Simulation summary

transition-state theory on optB88-vdW//r2SCAN+rVV10 run on clean tungsten (110) surface, tetrakis(dimethylamido)hafnium adsorbed on a full inhibitor layer of p-toluidine (bound by toluidine → C7H8N* + ½ H2; 2.0 per nm²), 1.48 nm² surface unit cell, gas-phase pressure of 10 Pa (remark: not checked against measurements; with estimated vibrations) finished: log10 of the equilibrium fractional coverage by the intact molecule, ignoring reactions (250 °C) = -5.3
HSE06 run on α-Al₂O₃ (R-3c), substitutional S on the O site (SO), net magnetization 0 μB (q = +2), 1 μB (q = +1) (remark: one charge is never the lowest (negative U); a lower electronic state was found; one vibration describes it poorly; such values missed their lab check) finished: Huang Rhys factor (charge +2, from the geometry of charge +1) = 29, effective phonon energy (charge +2, along the +2/+1 configuration coordinate) = 76 meV, Huang Rhys factor (charge +1, from the geometry of charge +2) = 83, effective phonon energy (charge +1, along the +2/+1 configuration coordinate) = 38 meV, emission width at 0 K (electron capture at charge +2) = 0.95 eV